Task: estimate the DFT (r2SCAN) result for monoclinic YSi₂ [No. 12].
Answer: nearest-neighbour Si–Si distance 2.36 Å and minimum yttrium–silicon bond distance d_min 2.94 Å

Task: estimate the DFT (r2SCAN) result for monoclinic Zn₄Ag₂Ba₃ [No. 12].
Answer: nearest-neighbour Zn–Zn distance 2.62 Å, minimum silver–zinc bond distance d_min 2.72 Å and minimum barium–zinc bond distance d_min 3.47 Å

Q: What does DFT (r2SCAN) give for tetragonal Cr₈N [No. 136]?
A: The minimum chromium–nitrogen bond distance d_min is 1.93 Å and the nearest-neighbour Cr–Cr distance is 2.46 Å.

Task: estimate the r2SCAN+rVV10 result for trigonal RuHfI₆ [No. 162].
Answer: minimum ruthenium–iodine bond distance d_min 2.73 Å and minimum hafnium–iodine bond distance d_min 2.83 Å